Calculated properties

Q: What does scalar-relativistic r2SCAN give for an isolated pair of neutral Sc and Ni atoms (lowest electronic state found)?
A: The ΔE from the lowest to the next-lowest electronic configuration found at R = 0.4 Å is 0.65 eV, the ΔE from the lowest to the next-lowest electronic configuration found at R = 0.45 Å is 0.34 eV, the ΔE from the lowest to the next-lowest electronic configuration found at R = 0.5 Å is 0.94 eV, the ΔE from the lowest to the next-lowest electronic configuration found at R = 0.7 Å is 0.85 eV, the ΔE from the lowest to the next-lowest electronic configuration found at R = 0.8 Å is 0.75 eV and the ΔE from the lowest to the next-lowest electronic configuration found at R = 0.9 Å is 0.66 eV.

Q: What does LAK on r2SCAN geometries give for Ga-substituted 3C-SiC (F-43m) at a doping level of 1.8×10²¹ atoms/cm³ (3.7% of Si lattice positions) (periodic array of neutral dopants, at the undoped r2SCAN lattice, no spin-orbit coupling) (remark: not checked against measurements; the Fermi level is uncertain)?
A: The ε$_v$ − ε$_F$ is 0.194 eV and the conduction band minimum relative to the Fermi level is 2.223 eV.

Q: What does r2SCAN with HSE06 band edges give for interstitial Cu in α-AlF3 in R-3c (remark: a lower state may be missing)?
A: The upper limit of the stable charge-state range is 2 e and the lowest stable charge state q is -1 e.

Q: What does r2SCAN on r2SCAN+rVV10 geometries give for a free-standing rhombohedral (R3) HfO$_2$(111) slab with 5 cation layers (indexed on a 5.1 × 5.1 × 5.1 Å cell, bare, faces named by its polarization as cut) (remark: not checked against measurements)?
A: The E$_{rel}$ of the parent crystal (reference: bulk monoclinic P21/c) is 203.7 meV per cation.

Q: What does detailed balance with unit sticking on rev-vdW-DF2 give for Al(N(CH$_3$)$_2$)Cl$_2$ adspecies on the Al-terminated (100) surface of RuAl (remark: this method missed its lab check on binding energies)?
A: The log10 of the thermal desorption rate constant k$_{des}$ in s⁻¹ at 200 °C is -11.3, the log10 of the thermal desorption rate constant k$_{des}$ in s⁻¹ at 300 °C is -6.1 and the log10 of the thermal desorption rate constant k$_{des}$ in s⁻¹ at 400 °C is -2.5.

Q: What does PBE0-D3(BJ)//ωB97X-D3(BJ) give for the RhI(CO)$_2$···SiH$_2$ClI product complex formed by gas-phase ligand exchange between RhCl(CO)$_2$ and SiH$_2$I$_2$ (singlet) (remark: not checked against measurements)?
A: The ΔH(298 K) relative to separated reactants is -136.3 kJ/mol.

Q: What does CCSD(T)//ωB97X-D3(BJ) give for the gas-phase reaction e + MoCl$_3$(NH$_2$) → NH$_2$⁺ + MoCl$_3$ + 2e (remark: not checked against measurements)?
A: The minimum energy thermochemically required for the reaction at 0 K is 14.20 eV.

Q: What does r2SCAN on HSE06 geometries give for a C dopant on a N site (C$_\text{N}$) in sinoite (disilicon dinitride oxide) (charge 0, spin 1/2, about C1 symmetry, nucleus: Si with 1 O at 1.62 Å and 3 N at 1.71 to 1.73 Å, 4.42 Å from the atom with the most spin) (remark: the isotropic part lacks core polarization)?
A: The ²⁹Si Fermi contact term is -5.88 MHz and the axial spin-dipolar term b of the ²⁹Si A-tensor (A∥ = a$_{iso}$ + 2b) is -0.62 MHz.

Q: What does transition-state theory on optB88-vdW//r2SCAN+rVV10 give for the reaction [CH3O]* + Mo(NtBu)2(NMe2)2 → NMe2* + [CH3O]Mo(NtBu)2(NMe2) (Mo(NtBu)2(NMe2)2 = bis(tert-butylimido)bis(dimethylamido)molybdenum) at a full inhibitor layer of trimethoxy(propyl)silane (bound by Si(nPr)(OMe)3 → SiC5H13O2* + CH3O*; 1.7 per nm²), less one molecule per cell, on clean TiN (100) facet (1.78 nm² cell, gas at 10 Pa) (remark: not checked against measurements; from a constrained structure, not a true saddle; the constraint may raise the top; the products lie above the transition state; with estimated vibrations)?
A: The E$_a$(from adsorbed state, 250 °C) in the Arrhenius rate law is 0.79 eV, the log10 of the first-order rate constant for reaction of the adsorbed species, in s⁻¹, at 250 °C is 5.5 and the lg of the reactive collision probability at the surface at 250 °C is -9.9.

Q: What does HSE06-D3(BJ)//r2SCAN+rVV10 give for the etch step (*Si)2SiBr2 + Br(g) → (*Si)SiBr3 + *Si• (Br• breaking the Si-Si back bond; once the site has reacted with 1 Br2) on Si(100)-(2×1), with one Br on each dimer atom (1.18 nm² cell) (remark: this method missed its lab check on barriers; a barrierless path may exist; a lower path may exist; includes the strain of a crowded layer; one ligand starts as a bridge to another atom; other bonds change too; semilocal DFT tends to lower or remove radicals' barriers; the saddle covers only part of the step; without the halogen atom's spin-orbit coupling)?
A: The transition-state energy vs. reactants at infinite separation is 0.28 eV.

Q: What does DD-RSH-CAM give for a Sc dopant on a Ti site (Sc$_\text{Ti}$) in anatase titanium(IV) oxide (remark: this method missed its lab check on levels)?
A: The zero-phonon line for electron capture in charge state 0 is 3.11 eV, the reorganisation energy λ for electron capture by a centre of charge 0 is 1.64 eV, the average phonon energy ⟨ħω⟩ for electron trapping at a defect of charge 0 is 59 meV, the HR factor S, lower limit (e⁻ capture, charge state 0) is 27.6, the classical barrier for nonradiative electron capture in the 0 charge state is 0.33 eV and the peak emission energy E$_{em}$ for electron capture at charge 0 (if radiative) is 1.46 eV.

Task: estimate the r2SCAN+rVV10 on rescaled rev-vdW-DF2 geometries result for one C atom filling a single Mo vacancy 1.5 Å beneath the Si-terminated (110) facet of Mo$_3$Si (C relaxes off the site) (remark: the same calculation in rev-vdW-DF2 missed its lab check on pure metals).
Answer: ΔE$_{sub}$ for C replacing Mo, with μ(C) = E(CH$_4$, gas) − 2 E(H$_2$, gas) and μ(Mo) = E(solid Mo) per atom 4.07 eV and E$_{segr}$ from a like site at 4.1 Å depth to this site (negative if exothermic) -0.46 eV